First-principles data

Within DD-PBE0 on HSE06 geometries, the Mg-Fe pair (MgGa–FeGa) in β-Ga₂O₃ (#12) (charge 0, spin 2, on the Ga site with 6 O at a mean 2.00 Å and the Ga site with 6 O at a mean 2.00 Å, about C1 symmetry, nucleus: Ga with 6 O at 1.92 to 2.11 Å, 3.06 Å from the atom with the most spin) (remark: the isotropic part lacks core polarization) is found to have a ⁶⁹Ga isotropic hyperfine coupling of 9.02 MHz and a dipolar hyperfine coupling T(⁶⁹Ga) (A∥ = A_iso + 2T) of 0.89 MHz.

Within HSE06 ΔSCF on r²SCAN+rVV10 geometries, a surface Si atom (bonded to 4 N, and to O of the adsorbate; 1.6 Å below the adsorbate-free surface's top heavy atom) beside intact adsorbed MeOH on amorphous Si₃N₄ surface bearing 4.3 F nm⁻² and 4.3 NH nm⁻² (areal coverage of 0.86 per square nanometer) (remark: its lab check passed, but had no case like this; one small patch, and a learned potential made the glass; the surface is metastable, as it has a lower form) is found to have a Si 2p3/2 core-level binding energy (CLBE, from the surface's pre-adsorption vacuum level, aligned to one measured peak) of 107.22 eV and a XPS chemical shift of Si 2p3/2 from the substrate component of 0.13 eV.

An O atom (bonded to 3 Ga; 3.33 Å from the defect) at interstitial H (charge -1; as a hydroxyl; nearest metals Ga at 2.3 Å, Ga at 2.5 Å, In at 2.5 Å, In at 3.2 Å and In at 3.2 Å) in amorphous In-Ga oxide (In:Ga = 1:1) was studied in r2SCAN meta-GGA (remark: not checked against measurements; a learned potential made the glass; metals trap two of the electrons, and in HSE06 such forms are almost never as stable as charge +1; includes a lasting rearrangement of the glass; without the cell's charged background, about 0.2 eV higher per unit of positive charge; with the core hole its sign may differ), where its O 1s XPS binding energy shift (initial-state approximation) referenced to the mean of all O sites in the defect-free film equals 0.92 eV and its O 1s binding energy shift in the initial-state approximation, relative to the same atom without the defect equals 0.23 eV.

Within rev-vdW-DF2, RuCp2 adsorbed on bare Cu(100) (coverage 0.99 per nm², intact) (remark: partly dissociated, with a bond stretched by over 18%) is found to have a d_min(Ru_ads-Cu_surf) of 2.58 Å.